Calculated properties

With GGA-PBEsol, we obtain for Co2RhNiAgAl5 in Amm2 (remark: doubtful: the cell and its end members may not have kept one structure) an energy of mixing from Co2RhNi2Al5 and Co2RhAg2Al5 in the Amm2 structure of 7.923 meV/atom.